Formula; Symmetry; Case; Method; Remark; Result
tetragonal Sr2FeTaO6; P4/mmm, no. 123; uniaxial strain ∥ [100]: -0.8%; SevenNet-0 (machine-learned potential); -; "strain energy 0.718 meV/atom; stress along the uniaxial loading direction (positive for tension) -2.220 GPa"
trigonal NiZnSn2; P-3m1, no. 164; (0001) biaxial strain, ε = -3%; r2SCAN; doubtful; strain energy 19.94 meV/atom
Y3TaO7; C2221; -2% uniaxial strain along [010]; CHGNet 0.3.0 (machine-learned potential); -; "strain energy 3.126 meV/atom; stress along the uniaxial loading direction (positive for tension) -3.627 GPa"
tetragonal AgCu11Al4; P-4m2, no. 115; (001) plane strained biaxially by +1.5%, remaining dimensions unchanged; PET-OMAD-S (machine-learned potential); -; "strain energy 4.371 meV/atom; average in-plane stress (tensile positive) 3.621 GPa"